Simulation summary

Within r²SCAN+rVV10, Bi2Be3S6 (I-43m) is found to have an E_f of -0.81 eV atom⁻¹.